(001) lithium niobate surface (space group C2/c), 19.6-Å-thick slab by LAK → ionization energy 6.57 eV
PbGe (space group F-43m), Al-on-Pb substitution, 6.25% Al-doped by PBE → density of states within about 0.4 eV of the Fermi level 0.217 states/eV per atom
La2AgCuSi2 (space group P-6m2), Cd substituting for Ag, 1 in 4 by PET-OMat-S (machine-learned potential) → substitution energy 0.19 eV
Ge4SSe3 (space group Pm), Bi-on-Se substitution (site 3 of 3), 16.7% Bi-doped by r2SCAN+rVV10 → theoretical gap between filled and empty levels 0.000 eV